Computed values

With PBEsol ΔSCF on r2SCAN+rVV10 geometries, we obtain for a surface Hf atom (bonded to 6 O; 1.7 Å below the adsorbate-free surface's top heavy atom) beside reacted Hf(NMe2)4 (turned into C8H25HfN4 (with H from the slab, on N and O)) on aminated monoclinic HfO2(001), with 3.8 bridging NH2 and 3.8 bridging OH per nm² (coverage 0.95 per nm²) (remark: its lab check passed, but had no case like this; the surface is metastable, as it has a lower form; other products may be lower; less sure for a transition metal in a compound) a ΔBE(Hf 4f7/2) vs. the substrate peak of -0.43 eV.

With HSE06 (partly with r2SCAN force constants) + T-matrix and Boltzmann transport, we obtain for a Sc(C) center in 4H-carborundum (4H polytype, hexagonal (h) C site, charge +3, 2 unpaired electrons, Sc relaxed off the site, like an interstitial beside a vacancy, no free-carrier scattering, 1e20 defects/cm³) (remark: the same calculation in r2SCAN missed its lab check on dopants that give free carriers; the defect's scattering is probably a little low; leaves out scattering by the defect's spin or reorientation; from a small supercell, whose images affect the defect strongly) a lattice thermal conductivity perpendicular to the c axis at 300 K of 153 W m⁻¹ K⁻¹ and a c-axis lattice thermal conductivity κL at 300 K of 139 W m⁻¹ K⁻¹.

Calculations on a Ga atom (neighbours O at 1.84, 1.95, 1.99 and 2.02 Å; H at 1.71 Å; nearest metal Ga at 2.97 Å; 1.71 Å from the defect) at an O vacancy holding one H (charge +1; as H on metal; the missing O was bonded to 3 In and 1 Ga; nearest metals Ga at 1.9 Å, In at 2.1 Å, In at 2.3 Å, In at 2.7 Å and In at 3.6 Å) in amorphous InGaO_x (In/Ga = 1/2) with HSE06 on r2SCAN geometries (remark: such values missed their lab check; a learned potential made the glass) yield a C_Q(⁷¹Ga) of -8.0 MHz and a quadrupolar asymmetry parameter ηQ of 0.55.

With hybrid DFT (HSE06), we obtain for the hydrogen interstitial (H_i) in the vicinity of the Si(001)–SiO2 interface (structural model 3) (1.3 Å into the amorphous SiO2 from interface 1, bonded to 1 Si at charge +1, bonded to 1 Si at charge -1) (remark: one site in one model; one charge is only metastable; its rebonding leaves an atom further out short of a bond; this method missed its lab check; includes rebonding) a configuration coordinate displacement ΔQ for the +1/-1 transition of 12.0 amu^½ Å.

With r2SCAN on HSE06 geometries, we obtain for a Bi(Zn) center in wurtzite zinc monoxide (charge +2, spin 1/2, about C3v symmetry, nucleus: Bi with 4 O at 2.10 to 2.11 Å, part of the defect, 2.1 Å from the atom with the most spin) (remark: the isotropic part lacks core polarization) an isotropic ²⁰⁹Bi hyperfine coupling a of 17293 MHz and an anisotropic ²⁰⁹Bi hyperfine constant b (A∥ = a + 2b) of 8.15 MHz.

With LAK on r2SCAN geometries, we obtain for an O atom (bonded to 3 In and 1 Ga; 2.51 Å from the defect) at an O vacancy (charge +2; the missing O was bonded to 1 In, 2 Ga and 1 Zn; nearest metals In at 1.9 Å, Ga at 2.2 Å, Zn at 2.2 Å, Ga at 2.3 Å and Zn at 2.9 Å) in a-InGaZnO (In:Ga:Zn = 2:1:1) (remark: such values missed their lab check; a learned potential made the glass) a ¹⁷O quadrupole coupling C_Q (eQV_zz/h) of 4.28 MHz.

With DFT (LDA), we obtain for rock salt GaN with Ca on 25% of the cation sites and Ge on 25% of the cation sites (stress-free, one quasi-random Ga24Ca12Ge12N48 cell) (remark: not checked against measurements) an a lattice parameter of 4.400 Å.

With r2SCAN+rVV10 on rescaled rev-vdW-DF2 geometries, we obtain for the Cl adatom on Ta(110) (1.6 Cl atoms/nm², most stable site) (remark: the same calculation in rev-vdW-DF2 missed its lab check on pure metals) an adsorption energy of Cl referenced to gaseous HCl minus ½ H2, negative if exothermic of -2.73 eV.